First-principles data

tetragonal Au<sub>2</sub>InPd<sub>2</sub>Sb (P-4m2) was studied in vdW-DF-cx, where its DOS near E<sub>F</sub> (about ±0.2 eV) equals 0.536 states/eV per atom.
Within LDA, YZn2Si (Amm2) is found to have a DOS near E<sub>F</sub> (about ±0.2 eV) of 0.324 states/eV per atom.
monoclinic W<sub>2</sub>SiGe (P2/m) was studied in OFR2, where its DOS near E<sub>F</sub> (about ±0.2 eV) equals 0.636 states/eV per atom and its mean Fermi speed equals 6.686 10⁵ m/s.
W2Ta2C3 (C2/m) was studied in PBEsol, where its DOS near E<sub>F</sub> (about ±0.2 eV) equals 0.335 states/eV per atom, its G<sub>H</sub> equals 172.6 GPa, its polycrystalline Young's modulus (Hill) equals 437.9 GPa, its Poisson's ratio (Voigt–Reuss–Hill average) equals 0.268, its longitudinal wave speed c<sub>L</sub> in a polycrystal equals 5.898 km/s and its v<sub>t</sub> (polycrystal) equals 3.319 km/s.
D1a WNi<sub>4</sub> (uniaxial strain ε = -1% along [100]) was studied in r2SCAN, where its DOS near E<sub>F</sub> (about ±0.2 eV) equals 0.880 states/eV per atom, its E(ε) − E(0) equals 0.701 meV per atom and its uniaxial stress (tension positive) equals -1.881 GPa.
Within r²SCAN+D3(BJ)-ATM, tetragonal Nb<sub>2</sub>Zn (I4/mcm) is found to have a DOS near E<sub>F</sub> (about ±0.2 eV) of 0.736 states/eV per atom.
cubic perovskite BaMoO<sub>3</sub> (uniaxial strain ∥ [111]: -3%, transverse dimensions constant) was studied in SG4, where its DOS near E<sub>F</sub> (about ±0.2 eV) equals 0.348 states/eV per atom, its E(ε) − E(0) equals 12.38 meV per atom and its uniaxial stress (tension positive) equals -10.13 GPa.
Within HSE06, cubic MgLu<sub>3</sub>C (Pm-3m) (in the MgY<sub>3</sub>C lattice) is found to have a DOS near E<sub>F</sub> (about ±0.2 eV) of 0.520 states/eV per atom.